| formula | space group | system | theory | remark | result |
|---|---|---|---|---|---|
| NbTiCl6 | Fm-3m | P = 4 GPa | AM05 | - | near-Fermi-level density of states (DOS, window half-width ≈ 0.2 eV) 0.560 states/eV per atom |
| VMoN2 | P63/mmc | - | r2SCAN | - | near-Fermi-level density of states (DOS, window half-width ≈ 0.2 eV) 0.408 states/eV per atom |
| TaHf4C5 | R-3m | +2% biaxial strain parallel to (10-10) | PBEsol | - | near-Fermi-level density of states (DOS, window half-width ≈ 0.2 eV) 0.214 states/eV per atom; ΔE vs. the undeformed cell 17.25 meV/atom; mean in-plane stress (negative in compression) 11.27 GPa |
| NbTi3ZrN5 | I4mm | -3% biaxial strain parallel to (001) | PBE | - | near-Fermi-level density of states (DOS, window half-width ≈ 0.2 eV) 0.337 states/eV per atom; ΔE vs. the undeformed cell 39.89 meV/atom; mean in-plane stress (negative in compression) -22.33 GPa |
| C54-titanium disilicide | - | +2% biaxial strain parallel to (001) | LDA | - | near-Fermi-level density of states (DOS, window half-width ≈ 0.2 eV) 0.357 states/eV per atom; mean in-plane stress (negative in compression) 6.255 GPa |
| AgP3 | Pm-3m | - | PBEsol | doubtful | near-Fermi-level density of states (DOS, window half-width ≈ 0.2 eV) 0.503 states/eV per atom; average Fermi velocity 7.389 10⁵ m/s |
| Mg2CuO3 | Immm | - | PBEsol | - | near-Fermi-level density of states (DOS, window half-width ≈ 0.2 eV) 0.114 states/eV per atom |
| ReMoSe4 | P-6m2 | fixed MoReS4 cell | rev-vdW-DF2 | - | near-Fermi-level density of states (DOS, window half-width ≈ 0.2 eV) 0.463 states/eV per atom |